First-principles data

O at the Σ13 (510)[001] symmetric tilt grain boundary in bcc Mo, Γ = 1/0.76 atoms/nm² / DFT (r2SCAN) (remark: not checked against measurements) / surface segregation energy from an interstitial site in bulk Mo, solute at its most stable site on either fracture surface (negative if bound): -4.23 eV